Simulation summary

cubic CsTiO2 (Fd-3m, #227)
functional: r2SCAN meta-GGA
density: 4.26 g/cm³
energy above competing phases: 188 meV/atom
cohesive energy: 5.24 eV/atom
states at Fermi level: 0.41 per eV per atom

NiRuTaTe2 (P1)
functional: r2SCAN+rVV10
density: 9.72 g/cm³
energy above competing phases: 47 meV/atom
cohesive energy: 5.35 eV/atom
states at Fermi level: 0.48 per eV per atom

monoclinic MnAsO4·H2O (C2/c, #15)
functional: GGA-PBEsol
density: 3.70 g/cm³

tetragonal VCr2B2 (P4_2/mnm, #136)
functional: r2SCAN meta-GGA
density: 6.45 g/cm³
energy above competing phases: 36 meV/atom
cohesive energy: 5.31 eV/atom
states at Fermi level: 0.60 per eV per atom